PBE0-D3(BJ)//ωB97X-D3(BJ) gives the gas-phase dissociative ionization e⁻ + MgCp(CF3) → MgCp + CF3⁺ + 2 e⁻ (remark: not checked against measurements) a minimum energy thermochemically required for the reaction at 0 K of 11.83 eV.
CCSD(T)//ωB97X-D3(BJ) predicts that GeCl$_{2}$(NCO)⁻ formation by electron attachment to gas-phase GeCl$_{3}$(NCO) with loss of a neutral chlorine atom (remark: not checked against measurements) has a minimum energy thermochemically required for the reaction at 0 K of 0.00 eV.
r²SCAN-D4//ωB97X-D3(BJ) predicts that the gas-phase dissociative electron attachment e⁻ + Ti(CH2tBu)Cl3 → TiCl3 + CH2tBu⁻ (remark: not checked against measurements) has a minimum energy thermochemically required for the reaction at 0 K of 2.24 eV.
CCSD(T)//ωB97X-D3(BJ) predicts that dissociative ionization of gaseous Nb(SiH$_{3}$)Cl$_{4}$ to NbCl$_{4}$⁺ + SiH$_{3}$ + 2e⁻ by electron impact (remark: not checked against measurements) has a minimum energy thermochemically required for the reaction at 0 K of 9.20 eV.
r²SCAN-D4//ωB97X-D3(BJ) predicts that the gas-phase ion-pair formation e⁻ + ScCl3(NMe3) → ScCl3⁻ + NMe3⁺ + e⁻ (remark: not checked against measurements) has a minimum energy thermochemically required for the reaction at 0 K of 7.44 eV.
ωB97M-V//ωB97X-D3(BJ) predicts that the gas-phase dissociative ionization e⁻ + SbH2(OSiMe3) → SbH(OSiMe3)⁺ + H + 2 e⁻ (remark: not checked against measurements) has a minimum energy thermochemically required for the reaction at 0 K of 10.23 eV.
CCSD(T)//ωB97X-D3(BJ) gives the gas-phase dissociative ionization e⁻ + ZnEt2(NH3) → ZnEt2⁺ + NH3 + 2 e⁻ (remark: not checked against measurements) a minimum energy thermochemically required for the reaction at 0 K of 8.56 eV.
CCSD(T)//ωB97X-D3(BJ) gives the gas-phase dissociative ionization e⁻ + Co(MeCp)H → CoH + MeCp⁺ + 2 e⁻ (remark: not checked against measurements; spin-contaminated; a ground state's spin is unsure) a minimum energy thermochemically required for the reaction at 0 K of 11.70 eV.
PBE0-D3(BJ)//ωB97X-D3(BJ) gives the gas-phase dissociative ionization e⁻ + NbF5(SMe2) → NbF5 + Me2S⁺ + 2 e⁻ (remark: not checked against measurements) a minimum energy thermochemically required for the reaction at 0 K of 9.31 eV.
CCSD(T)//ωB97X-D3(BJ) predicts that the electron-impact appearance of CuCl⁺ from gaseous CuCl(py), with neutral py and 2 e⁻ as co-products (py: pyridine) (remark: not checked against measurements) has a minimum energy thermochemically required for the reaction at 0 K of 12.30 eV.
PBE0-D3(BJ)//ωB97X-D3(BJ) predicts that the gas-phase dissociative electron attachment e⁻ + Cr(CO)5(SMe2) → Cr(CO)4(SMe2)⁻ + CO (remark: not checked against measurements) has a minimum energy thermochemically required for the reaction at 0 K of 0.26 eV.
ωB97M-V//ωB97X-D3(BJ) gives the gas-phase dissociative ionization e⁻ + IrCp(NCMe) → IrCp⁺ + MeCN + 2 e⁻ (NCMe: acetonitrile) (remark: not checked against measurements) a minimum energy thermochemically required for the reaction at 0 K of 9.31 eV.
ωB97M-V//ωB97X-D3(BJ) gives the gas-phase ion-pair formation e⁻ + BMe2(dmp) → BMe(dmp)⁺ + CH3⁻ + e⁻ (dmp: 3-dimethylaminopropyl) (remark: not checked against measurements) a minimum energy thermochemically required for the reaction at 0 K of 8.08 eV.
CCSD(T)//ωB97X-D3(BJ) gives the gas-phase dissociative ionization e⁻ + GaCpCl2 → GaCpCl + Cl⁺ + 2 e⁻ (remark: not checked against measurements) a minimum energy thermochemically required for the reaction at 0 K of 17.06 eV.
PBE0-D3(BJ)//ωB97X-D3(BJ) predicts that the gas-phase dissociative ionization e⁻ + AsCl2(OiPr) → AsCl(OiPr)⁺ + Cl + 2 e⁻ (remark: not checked against measurements) has a minimum energy thermochemically required for the reaction at 0 K of 10.94 eV.
B2GP-PLYP-D3(BJ)//ωB97X-D3(BJ) gives the gas-phase dissociative electron attachment e⁻ + CoCp(CO)(SMe2) → CoCp(CO)⁻ + Me2S (remark: not checked against measurements; the double hybrid and the other functionals disagree; a ground state's spin is unsure) a minimum energy thermochemically required for the reaction at 0 K of 1.30 eV.
CCSD(T)//ωB97X-D3(BJ) gives the gas-phase ion-pair formation e⁻ + YCl2(NEt2) → YCl(NEt2)⁺ (rearranged) + Cl⁻ + e⁻ (remark: not checked against measurements) a minimum energy thermochemically required for the reaction at 0 K of 7.39 eV.
B2GP-PLYP-D3(BJ)//ωB97X-D3(BJ) gives the gas-phase dissociative ionization e⁻ + YEt2(NH2) → YEt(NH2) + C2H5⁺ + 2 e⁻ (remark: not checked against measurements) a minimum energy thermochemically required for the reaction at 0 K of 10.76 eV.
r²SCAN-D4//ωB97X-D3(BJ) gives the gas-phase dissociative ionization e⁻ + Mn(OH)(acac) → Mn(acac) + OH⁺ + 2 e⁻ (acac: acetylacetonato) (remark: not checked against measurements) a minimum energy thermochemically required for the reaction at 0 K of 17.23 eV.
B2GP-PLYP-D3(BJ)//ωB97X-D3(BJ) gives the gas-phase dissociative electron attachment e⁻ + Nb(O)HEt2 → NbHEt2 + O⁻ (remark: not checked against measurements) a minimum energy thermochemically required for the reaction at 0 K of 6.63 eV.
CCSD(T)//ωB97X-D3(BJ) predicts that the gas-phase dissociative electron attachment e⁻ + SiCl3(StBu) → SiCl3 + StBu⁻ (remark: not checked against measurements) has a minimum energy thermochemically required for the reaction at 0 K of 1.71 eV.
B2GP-PLYP-D3(BJ)//ωB97X-D3(BJ) predicts that the gas-phase dissociative electron attachment e⁻ + Sn(dmae)2 → Sn(dmae)⁻ (rearranged) + dmae (dmae: 2-dimethylaminoethoxo) (remark: not checked against measurements) has a minimum energy thermochemically required for the reaction at 0 K of 3.98 eV.
B2GP-PLYP-D3(BJ)//ωB97X-D3(BJ) predicts that the gas-phase ion-pair formation e⁻ + V(O)Et3 → VEt3⁺ (rearranged) + O⁻ + e⁻ (remark: not checked against measurements; spin-contaminated) has a minimum energy thermochemically required for the reaction at 0 K of 12.04 eV.
B2GP-PLYP-D3(BJ)//ωB97X-D3(BJ) predicts that the gas-phase dissociative electron attachment e⁻ + BMe3(thf) → BMe2(thf)⁻ (as loosely held pieces) + CH3 (thf: tetrahydrofuran) (remark: not checked against measurements) has a minimum energy thermochemically required for the reaction at 0 K of 4.38 eV.